According to revPBE, CuAu-ordered CuInTe₂ has a lowest q = 0 optical phonon frequency ν_opt (minus sign if imaginary) of 46.80 cm^-1.
At the SevenNet-l3i5 (machine-learned potential) level, the lithium strontium tantalum oxide Li₂SrTa₂O₇ [I4/mmm] (biaxial ε∥ = +1.2%, (001) plane) shows a lowest q = 0 optical phonon frequency ν_opt (minus sign if imaginary) of 55.89 cm^-1.
At the PET-OMAD-S (machine-learned potential) level, the zirconium silver zinc carbide ZrAgZnC₂ [I4̄m2] shows a lowest q = 0 optical phonon frequency ν_opt (minus sign if imaginary) of 70.83 cm^-1.
According to DFT-r2SCAN, NiAl2 [Immm] (-0.8% biaxial strain in the (001) plane) has a lowest q = 0 optical phonon frequency ν_opt (minus sign if imaginary) of 211.0 cm^-1.
At the SevenNet-0+D3(BJ) (machine-learned potential) level, the scandium indium oxide ScIn₃O₆ [P3̄m1] shows a lowest q = 0 optical phonon frequency ν_opt (minus sign if imaginary) of -65.15 cm^-1.
According to MACE-MPA-0 (machine-learned potential), KAgTa2O6 [R32] (remark: doubtful) has a lowest q = 0 optical phonon frequency ν_opt (minus sign if imaginary) of 59.95 cm^-1.
According to PBE+D3(BJ), 1T-SnSe2 [P-3m1] (+4.5% shear strain between [1-100] and [11-20]) has a lowest q = 0 optical phonon frequency ν_opt (minus sign if imaginary) of 121.4 cm^-1.
At the MACE-MPA-0 (machine-learned potential) level, Sn₅S₃Se₂ [Imm2] shows a lowest q = 0 optical phonon frequency ν_opt (minus sign if imaginary) of -33.46 cm^-1.
According to DFT (LDA), zinc-blende InAs [F-43m] (+1.5% uniaxial strain along [111]) has a lowest q = 0 optical phonon frequency ν_opt (minus sign if imaginary) of 212.1 cm^-1.
According to revPBE+D3(BJ), an ultrathin sheet of Si has a lowest q = 0 optical phonon frequency ν_opt (minus sign if imaginary) of -134.8 cm^-1.
According to MACE-MPA-0 (machine-learned potential), a sheet of PbSe (-1% biaxial strain in its plane) has a lowest q = 0 optical phonon frequency ν_opt (minus sign if imaginary) of 35.07 cm^-1.
At the MACE-MPA-0 (machine-learned potential) level, SiGe [Pm] (uniaxially strained by -3% along [001], zero transverse strain) shows a lowest q = 0 optical phonon frequency ν_opt (minus sign if imaginary) of 75.24 cm^-1.
At the PET-MAD-S 1.6 (machine-learned potential) level, the yttrium scandium gallium nitride Y₂ScGaN₄ [P2/m] shows a lowest q = 0 optical phonon frequency ν_opt (minus sign if imaginary) of -88.58 cm^-1.
According to DFT-PBEsol, the strontium hafnium titanium oxide Sr₂HfTiO₆ [Pmm2] has a lowest q = 0 optical phonon frequency ν_opt (minus sign if imaginary) of -143.6 cm^-1.
According to DFT-PBE, SnHfSi₂O₈ [Pmmm] has a lowest q = 0 optical phonon frequency ν_opt (minus sign if imaginary) of -257.9 cm^-1 and an average high-frequency dielectric constant of 4.287.
At the SevenNet-0 (machine-learned potential) level, Ga₂Ni₂Sn intermetallic [P4/mbm] shows a lowest q = 0 optical phonon frequency ν_opt (minus sign if imaginary) of 58.83 cm^-1.
According to PET-OMat-S (machine-learned potential), Cr3Si-type Nb₃Pt has a lowest q = 0 optical phonon frequency ν_opt (minus sign if imaginary) of 104.4 cm^-1.
At the DFT (LDA) level, the molybdenum tungsten sulfide MoWS₄ [P6̄m2] (biaxial ε∥ = -1%, (0001) plane) shows a lowest q = 0 optical phonon frequency ν_opt (minus sign if imaginary) of 33.26 cm^-1.
At the PET-MAD-S 1.6 (machine-learned potential) level, Cu₂HgSiTe₄ [I4̄] shows a lowest q = 0 optical phonon frequency ν_opt (minus sign if imaginary) of 40.56 cm^-1.
According to DFT-PBEsol, rock-salt TiC [Fm3̄m] (biaxial ε∥ = +0.75%, (001) plane) has a lowest q = 0 optical phonon frequency ν_opt (minus sign if imaginary) of 519.7 cm^-1.
At the MACE-MPA-0 (machine-learned potential) level, SbBPAs [R3m] shows a lowest q = 0 optical phonon frequency ν_opt (minus sign if imaginary) of 46.45 cm^-1.
At the PET-OMAD-S (machine-learned potential) level, Zn₆S₃Te₂Se [P31m] shows a lowest q = 0 optical phonon frequency ν_opt (minus sign if imaginary) of 51.14 cm^-1.
At the GFN1-xTB (tight binding) level, anatase TiO2 [I41/amd] shows a lowest q = 0 optical phonon frequency ν_opt (minus sign if imaginary) of -77.93 cm^-1.
At the DFT-PBEsol level, the niobium phosphide NbP [I4₁md] (biaxial ε∥ = -3%, (001) plane) shows a lowest q = 0 optical phonon frequency ν_opt (minus sign if imaginary) of 186.7 cm^-1.
At the MACE-MPA-0 (machine-learned potential) level, NiAuAl intermetallic [I4̄m2] shows a lowest q = 0 optical phonon frequency ν_opt (minus sign if imaginary) of 144.2 cm^-1.
According to DFT-r2SCAN, LiCdF3 [Pm-3m] has a lowest q = 0 optical phonon frequency ν_opt (minus sign if imaginary) of -68.43 cm^-1, an average high-frequency dielectric constant of 2.950, a n_avg (long-wavelength limit, mean over directions) of 1.718 and an extraordinary minus ordinary refractive index of 0.000.
At the DFT-PBEsol level, the lead zirconium titanium oxide Pb₃ZrTi₂O₉ [Pm] shows a lowest q = 0 optical phonon frequency ν_opt (minus sign if imaginary) of 46.07 cm^-1.
According to PET-OMat-S (machine-learned potential), GaAlAsSb [R3m] ((0001) plane strained biaxially by +2%, remaining dimensions unchanged) has a lowest q = 0 optical phonon frequency ν_opt (minus sign if imaginary) of 54.69 cm^-1.
At the DFT-PBEsol level, Ga₂PAs [P3m1] (biaxial ε∥ = -1.5%, (0001) plane) shows a lowest q = 0 optical phonon frequency ν_opt (minus sign if imaginary) of 63.98 cm^-1.
According to AM05, an ultrathin sheet of Ga₂SeS has a lowest q = 0 optical phonon frequency ν_opt (minus sign if imaginary) of 58.97 cm^-1.
According to DFT (LDA), Al₂TeSe [P6̄m2] has a lowest q = 0 optical phonon frequency ν_opt (minus sign if imaginary) of 14.71 cm^-1.
At the MEAM (force field) level, hcp Cu (biaxial ε∥ = +2%, (112̄0) plane) shows a lowest q = 0 optical phonon frequency ν_opt (minus sign if imaginary) of 98.00 cm^-1.